First-principles data

Calculations on the I4/mmm Mn3Ga(001)/Pm-3m SrTiO3(100) interface with r2SCAN+rVV10 (remark: this method failed a lab check: work of separation) yield a work of interfacial separation of 2.56 J m-2.